DFT results

At the r2SCAN level, ordered Sc2Hf0.5Ti1.5Ir3 in No. 8 shows a mean nearest-neighbour (NN) distance of hafnium for a coordination number of 7 of 2.724 Å and a mean nearest-neighbour (NN) distance of titanium for a coordination number of 7 of 2.684 Å.